Calculated properties

compound & symmetry & case & method & remark & result \\
\hline
initially bare hexagonal La2O3(0001), after adsorbing 0.8 HF per nm² & - & reaction HF(g) → HF(surface, split or whole), 1.20 nm² cell & r2SCAN+rVV10 & not checked against measurements; a rebuilt layer, which a real surface needn't reach & integral reaction energy at this coverage, averaged from zero coverage -1.70 eV \\
a free-standing (111) film of 6 cation layers cut from monoclinic (P21/c) ZrO2 & - & bare, doped with 1 Ti for Zr per 49 Å² cell, dopants in the middle layers & r2SCAN on r2SCAN+rVV10 geometries & not checked against measurements & solution energy E_sol referenced to rutile-phase TiO₂ and monoclinic ZrO₂ 0.357 eV per Ti; absolute difference in vacuum-level step between the doped and undoped films 0.20 eV \\
ordered Hf₀.₅Zr₀.₅O₂ & Pc, No. 7 & oxygen-tantalum pair (Oᵢ–Ta_Hf), chemically ordered alloy, most stable configuration at every charge state & HSE06 hybrid DFT & not checked against measurements & E(+/-) - E_VBM 2.14 eV; pressure dependence of the (+1/-1) level above EV, d(ET − EV)/dP -3 meV/GPa; linear pressure coefficient of E_CBM − ε(+1/-1) 14 meV/GPa \\
layer of (100)-oriented o-Hf₀.₅Zr₀.₅O₂ with an amorphous SiO₂ underlayer & - & Hf atom (bonded to 6 O at 1.92 to 2.62 Å; 2.4 Å from the defect's centre; 1.3 Å into the orthorhombic Hf0.5Zr0.5O2 from the interface) at an O vacancy (charge -2; 3.0 Å into the orthorhombic Hf0.5Zr0.5O2 from the interface) in a stack & HSE06 hybrid DFT & one small model of the interface; the alloy is an ordered stand-in & IAO atomic charge of hafnium in the electronic ground state 1.35 e \\
gaseous SbH2(NHtBu) & - & name: (tert-butylamido)dihydridoantimony & binary-encounter-Bethe (BEB) theory on G0W0 levels//ωB97X-D3(BJ) & not checked against measurements & total electron ionization cross section at 70 eV 20.0 Å²; total electron ionization cross section at 100 eV 19.1 Å²; total electron ionization cross section at 200 eV 14.7 Å²; total electron ionization cross section at 500 eV 8.43 Å²; total electron ionization cross section at 1000 eV 5.06 Å² \\
unsupported 6-cation-layer (111) slab cleaved from ferroelectric o-ZrO₂ (Pca21) & - & P along [001], 1×2 supercell, 2 each of OH⁻ on the (+) polar surface and H⁺ on the (−) polar surface, Zr-site doping with 2 La plus 1 O vacancy per 92 Å² supercell, La in cation layer 1 counted from the (−) surface & r2SCAN+rVV10 & not checked against measurements; includes a lasting rearrangement of the host & La solution energy with hexagonal La₂O₃ as reactant and monoclinic ZrO₂ as product -0.986 eV per La \\
AlN (0001) face with adsorbed fluorine (F/top-layer Al atomic ratio = 0.75) & - & surface Al atom (bonded to 3 N and F; 1.8 Å below the adsorbate-free surface's top heavy atom) beside intact adsorbed BCl3, θ = 1.00 nm⁻² & r2SCAN ΔSCF on r2SCAN+rVV10 geometries & its lab check passed, but had no case like this; the slab has an unscreened polarization field; the slab's own field lowers the top's lines by roughly 0.55 eV against the substrate's; a bond of the surface opens & ΔBE(Al 2p3/2) vs. the substrate peak 0.91 eV; Al 2p3/2 CLS in the initial-state approximation, relative to the substrate peak 0.63 eV \\
amorphous indium zinc oxide with an atomic In:Zn ratio of 1:2 & - & O atom (bonded to 1 In and 3 Zn; to 1 In and 2 Zn without the defect; 2.28 Å from the defect) at interstitial H (charge -1; as H on metal; nearest metals Zn at 1.6 Å, In at 1.9 Å, Zn at 2.1 Å, Zn at 2.6 Å and Zn at 3.2 Å) & LAK on r2SCAN geometries & such values missed their lab check; a learned potential made the glass; usually not the lowest form at this charge & ¹⁷O C_Q 3.58 MHz \\
HF₂⁻-induced splitting of the Si–Si linkage in SiHF₂-SiH₃ (a molecular model of silicon) in water with NH₄⁺ present & - & 3 additional explicit water molecules, 1 M preassociated etchant, associative pathway & ωB97M-V/SMD//B3LYP-D4 & this method missed its lab check; the change with temperature is unreliable & activation free energy at 80 °C (largest rise from the reactants or any earlier minimum) 69.3 kJ mol⁻¹; log10 of the Eyring rate constant per bond (s⁻¹) at 80 °C and 1 M preassociated etchant 2.6 \\
EtSH adsorbed on α-quartz SiO2(10-10) with 7.6 vicinal silanols per nm² & - & 0.76 intact molecules per nm² & r2SCAN+rVV10 & - & O-H(surf)···S hydrogen bond length (shortest, H···S) 2.13 Å \\
cubic nickel disilicide & Fm3̄m, No. 225 & oxygen interstitial migration, exposed to O₂ at 1 bar, extrapolated from infinite dilution, ignoring compound formation & r2SCAN+rVV10 + harmonic transition-state theory on rescaled r2SCAN geometries and vibrations & not checked against measurements; beyond the dilute limit, so only a formal value & log10 permeability in atoms/(m·s) at 100 °C 20.0; log10 permeability in atoms/(m·s) at 400 °C 19.2; log10 permeability in atoms/(m·s) at 800 °C 18.9 \\
atomic phosphorus on Ir(100) & - & P areal density 1.7 nm⁻², minimum-energy site & rev-vdW-DF2 & the real surface reconstructs, unlike this one; not fully relaxed & max. host atom displacement 0.06 Å; host-lattice strain energy 0.09 eV \\
the aqueous equilibrium [GeCl(H2O)2]⁺ + Cl⁻ ⇌ [GeCl2(H2O)] + H2O & - & - & ωB97M-V/SMD//B3LYP-D4 with no outer waters & this method missed its lab check; the method's mean absolute error on like measurements is 9.3 log units & log K for binding at 25 °C 11.7; standard Gibbs energy of reaction (ΔrG°) at 25 °C -67.0 kJ mol⁻¹ \\
amorphous Si2N2O with 1.7 NH2, 3.4 OH and 3.4 NH per nm² & - & etch step (*N)(*O)2Si(NH2) + HF(g) + H2O(g) → (*N)(*O)SiF(NH2) + *OH + H2O(g) (HF breaking the Si-O back bond, with H2O as the proton's relay), at the Si that starts bonded to O at 1.63, O at 1.64, N at 1.71 and N at 1.72 Å, whose 1.63 Å bond breaks, 1.18 nm² cell & HSE06-D3(BJ)//r2SCAN+rVV10 & not checked against measurements; its edge-sharing tetrahedra may be unusually reactive; one patch of a glass that a learned potential made; one site of one small amorphous model; the surface is metastable, as it has a lower form & reaction energy from separated reactants to separated products -0.21 eV; ΔE (separated reactants → adsorbed products) -1.10 eV \\
V_N defect in the interface region of Si₃N₄ on Si(111) & - & z = 0.8 Å into a-Si₃N₄ (z = 0 at interface 1), bonding neighbors: 3 Si & HISS & one site in one model; a metastable level in HSE06; the same calculation in HSE06 missed its lab check & energy of the 0/-1 charge transition level above the valence-band maximum of silicon 1.21 eV \\
gas-phase reaction (MeCp)Rh(1,3-chd) + CH₃CH₂OH → Rh(CH₃CH₂O)(1,3-chd) + MeCpH & - & MeCpH: 1-methylcyclopentadiene, chd: 1,3-cyclohexadiene & ωB97X-D3(BJ) & - & reaction entropy ΔSr (298 K, 1 bar) 20.4 J/(mol K); ΔZPE_rxn -2.6 kJ mol⁻¹ \\
GaAs(110) + 4.4 O/nm² (adsorbed on the bare surface) & - & removal of one surface atom as AsO(g), 1.35 nm² supercell & rev-vdW-DF2//r2SCAN+rVV10 & not checked against measurements; a rebuilt layer, which a real surface needn't reach; an upper bound & lowest removal energy found among the sites, with any ligands supplied by the surface 3.94 eV \\
COH adsorbed on a Si-terminated ZrSi₂(021) slab (axes c < a < b) & - & - & optB88-vdW//rev-vdW-DF2 & the same calculation in rev-vdW-DF2 missed its lab check & formation energy w.r.t. CH₄(g) + H₂O(g) + H₂(g) 1.91 eV \\
interstitial Si near the interface of Si4O5N2 on Si(001) & - & 4.4 Å into the amorphous Si4O5N2 from interface 1, bonded to 1 N + 1 O at charge +2, bonded to 1 H + 1 N + 1 O + 1 Si at charge 0 & HSE06 hybrid DFT & one site in one model; the defect moves or rebonds away from this site; this method missed its lab check & effective Hubbard correlation energy U of the defect at charge +1 -1.28 eV \\
hexagonal tantalum(III) nitride & P6̄2m, No. 189 & Be dissolved, rich limits from the elemental reference phases or the onset of spontaneous vacancy formation, neglecting secondary compound phases & optB86b-vdW on r2SCAN geometries & the same calculation in r2SCAN missed its lab check; may not be converged with the cell's size; this route is in doubt & Ta-rich equilibrium activation enthalpy of diffusion via V_Ta, with its most stable site as the zero of energy 6.86 eV; N-rich equilibrium activation enthalpy of diffusion via V_Ta, with its most stable site as the zero of energy 4.18 eV \\
wurtzite Al₀.₆₇Sc₀.₃₃N with 8.33% Zn and 8.33% Si on the cation sublattice & - & zero stress, single Al₂₄Sc₁₆Si₄Zn₄N₄₈ SQS, homogeneous polarization switching via the nonpolar h-BN-like phase & DFT-LDA & not checked against measurements & polarization reversal barrier 75.2 meV per formula unit; energy difference between the reversed and initial states at fixed dopant positions 3.6 meV per formula unit; Ps = ΔP/2 along the c axis 111.5 μC cm⁻² \\
rutile germanium(IV) oxide & P4₂/mnm, No. 136 & boron at the oxygen position, Δμi = 0 for all elements, relative to the elemental phases & HSE06 hybrid DFT & not checked against measurements & formation energy at the VBM for charge state +3 -2.62 eV \\
CF(ads) → C(ads) + F(ads) on Ru(0001) covered with 3.9 O atoms nm⁻² & - & supercell area of 1.02 nm² & RPBE//rev-vdW-DF2 & not checked against measurements & energy change of the surface reaction, each species adsorbed on its own 0.00 eV \\
amorphous-phase Si₄O₅N₂ & - & reaction Si-O + HBr → Si-Br + H-O of one molecule with one Si-O bond, single typical site: bond length 1.66 Å, Si under attack with 3 O and 1 N neighbors, departing O with 2 Si neighbors and a bond angle of 93° & r2SCAN on r2SCAN+rVV10 geometries & barely checked against measurements; a learned potential made the glass; probably about 0.2 eV too low, to judge by coupled cluster on molecules; the attacked bond doesn't fully break & barrier height ΔE‡ relative to the infinitely separated molecule and glass 2.53 eV; ΔE‡ relative to the molecule's lowest minimum beside the bond 0.77 eV \\